DFT results

Q: What does PBEsol on HSE06 geometries give for interstitial F next to interstitial F in bixbyite In2O3 [Ia-3] (charge -1, spin 1/2, about C1 symmetry, nucleus: In with 1 F at 2.16 Å and 6 O at 2.16 to 2.26 Å, 2.16 Å from the atom with the most spin)?
A: The ¹¹⁵In nuclear quadrupole coupling constant is -113 MHz and the ∫(ρ↑ − ρ↓) dV over the atom's Voronoi cell is -0.004 electrons.